Q: What does PBEsol give for P substituting for As (next to 1 Ga and 3 In) in In2GaAlAs4 [Pm] (1 in 16)?
A: The substitutional energy is -0.1 eV.

Task: estimate the r2SCAN+rVV10 result for arsenic on the nitrogen site in ordered Sc1.5Al0.5N [P6_3/mmc] (1 of 16 replaced) (remark: doubtful: it includes the strain energy of another functional's geometry).
Answer: substitutional energy 4.3 eV

Q: What does HSE06 give for an ordered Sn0.5Ge0.5Te(010) slab [Cm] (4.3-Å-thick slab)?
A: The computed direct band gap is 1.006 eV.

Q: What does PET-MAD-S 1.6 (machine-learned potential) give for Y3CuSnSeS6 [P1] (close pair)?
A: The energy change ΔE on forming the pair from isolated defects is -0.157 eV.